Calculated properties

Ge2IrO6 in P-3m1, #164 by r2SCAN (remark: the magnetic order is undecided) → magnetic moment per atom 0.11 μB per atom
Ti3O3N in Pm-3m by r2SCAN → magnetic moment per atom 0.00 μB per atom
AuTaO4 in Cmmm, #65 by r2SCAN → magnetic moment per atom 0.00 μB per atom
ScFeSi in P-62m, #189 by r2SCAN → magnetic moment per atom 0.00 μB per atom
Nb6WBi in P4/nmm, #129 by r2SCAN → magnetic moment per atom 0.00 μB per atom
NaBiO2 in C2/c, #15 by r2SCAN → magnetic moment per atom 0.00 μB per atom
Na2CaLaV4O10F2 in Pm by r2SCAN → magnetic moment per atom 0.00 μB per atom
K4CuSb3 in P-1 by r2SCAN → magnetic moment per atom 0.00 μB per atom
Mg3Cd2O5 in P2/m, #10 by r2SCAN → magnetic moment per atom 0.00 μB per atom
Sb2SiSe5 in C2/m, #12 by r2SCAN+rVV10 → magnetic moment per atom 0.00 μB per atom
AlB3O6 in C2/c by r2SCAN → magnetic moment per atom 0.00 μB per atom
BiScSnO5 in Pbam, #55 by r2SCAN+rVV10 → magnetic moment per atom 0.00 μB per atom